Calculated properties

At the r²SCAN ΔSCF level, the P–C complex (P_C–C_i) in 4H-SiC (4H polytype, charge +1, on the C site with 4 Si at 1.89 Å, atom: P with 1 C at 1.87 Å and 4 Si at 2.14 to 2.28 Å, part of the defect) (remark: such values missed their lab check, which had only other elements) shows a P 2p core-level binding energy shift relative to substitutional P on the Si site in charge state +1 of -2.32 eV, an initial-state component of the P 2p XPS chemical shift, referenced to phosphorus substituting for silicon in the +1 charge state of -2.06 eV and a final-state component of the P 2p CLS (vs. P_Si with q = +1) of -0.26 eV.